Task: estimate the transition-state theory on r²SCAN+rVV10 (no better than guessing on published processes) result for the initial uptake of tetrakis(dimethylamido)molybdenum after the inhibitor (dimethylamino)trimethylsilane (100 Pa; a full layer wherever it stays) on pristine TiN(100) against an amorphous SiO2 surface carrying 4.1 OH groups per nm² (precursor at 10 Pa) (remark: this method missed its lab check on sticking probabilities; first steps on ideal surfaces, not a film's selectivity; one patch of a glass that a learned potential made; the slab has a lower form; this approach missed its lab check on selectivity; uptake on SiO2 is rough; uptake on TiN(100) may be too high).
Answer: base-10 logarithm of the TiN(100)-to-SiO2 uptake rate ratio at 150 °C 32.8 and base-10 logarithm of the TiN(100)-to-SiO2 uptake rate ratio at 250 °C 28.2